* ordered InP₀.₄Sb₀.₆ (No. 8), Sn at the In position (Sn(In)) (site 3 of 5), 1 in 15: optPBE-vdW calculated HOMO-LUMO energy gap ΔE_HL 0.000 eV
* As3 In7 Sb4 (No. 160), Sn at the Sb position (Sn(Sb)) (site 4 of 4), 25% Sn: hybrid DFT (HSE06) calculated HOMO-LUMO energy gap ΔE_HL 0.000 eV
* ordered MgSnP₁.₅As₀.₅ (No. 5), Si at the P position (Si(P)) (site 1 of 2), 1 in 12: hybrid DFT (HSE06) calculated HOMO-LUMO energy gap ΔE_HL 0.660 eV, total magnetization of the cell 1 μB, largest local magnetic moment (spin contribution) 0.219 μB
* Cu1 S8 Sc5 (No. 216), neutral S-site vacancy (V(S)) (next to 4 Sc), 28-atom cell: r2SCAN0 calculated HOMO-LUMO energy gap ΔE_HL 1.625 eV, total magnetization of the cell 0.000 μB, largest local magnetic moment (spin contribution) 0.000 μB
* stannite Cu₂ZnGeSe₄ (No. 121), Sn at the Zn position (Sn(Zn)), 1 in 4: DFT (r2SCAN) calculated HOMO-LUMO energy gap ΔE_HL 0.000 eV
* Hg3 S1 Se2 (No. 8), In at the Hg position (In(Hg)) (next to 1 S and 3 Se), 1 in 18: r2SCAN+rVV10 calculated HOMO-LUMO energy gap ΔE_HL 0.000 eV
* As4 Ca5 P4 (No. 12), neutral Ca-site vacancy (V(Ca)) (site 2 of 3), 26-atom cell: hybrid DFT (HSE06) (remark: doubtful) calculated HOMO-LUMO energy gap ΔE_HL 0.428 eV
* Ca2 N3 V1 (No. 36), Mo at the vanadium position (Mo(V)), 1 in 6: HISS calculated HOMO-LUMO energy gap ΔE_HL 1.854 eV, total magnetization of the cell 1 μB, largest local magnetic moment (spin contribution) 0.464 μB